DFT results

formula	functional	nearest-neighbour distance to Ag at the foot of the step [angstrom]	qB at the foot of the step [e]	unsigned Hirshfeld atomic spin moment at the foot of the step [μ_B]
stepped Ag(100) surface with a single Au adatom at a close-packed step	r2SCAN+rVV10	2.73	-0.36	0.00